{"formula": "Sn-doped polar orthorhombic Hf0.5Zr0.5O2 (Pca2₁) with Sn on 6.25% of cation sites", "case": "(111) film, εxx = εyy = 0%, single SQS cell (Hf15Zr15Sn2O64)", "xc": "r²SCAN+rVV10", "crystal density [g/cc]": 8.223, "effective polar-mode frequency [1/cm]": 308}